According to PBE, NaBiTe₂ (space group R3̄m, No. 166) has a formation energy of -0.55 eV per atom. At the r²SCAN level, RbCuNi₂S₄ (space group C2/m, No. 12) shows a formation energy of -0.62 eV per atom. According to optB86b-vdW, Pa₂Ti (space group P3̄m1, No. 164) has a formation energy of 0.14 eV per atom. According to r²SCAN, Cs₃Ti₄F₁₆ (space group C2/m, No. 12) has a formation energy of -3.54 eV per atom.